Q: What does HSE06-D3(BJ)//r2SCAN+rVV10 give for the reaction [C2H5O]* + Ru(EtCp)2 → EtCp* + [C2H5O]Ru(EtCp) (Ru(EtCp)2 = bis(ethylcyclopentadienyl)ruthenium) at a full inhibitor layer of ethanol (bound by EtOH + OH* → C2H5O* + H2O; 5.4 per nm²), less one molecule per cell, on a-Al<sub>2</sub>O<sub>3</sub> with a surface OH coverage of 7.2 per nm² (1.11 nm² supercell) (remark: not checked against measurements; a higher saddle may lie on the way; from a constrained structure, not a true saddle; one patch of a glass that a learned potential made; the products lie above the transition state; the slab has a lower form)?
A: The transition-state energy (relative to the separated reactants) is 3.66 eV.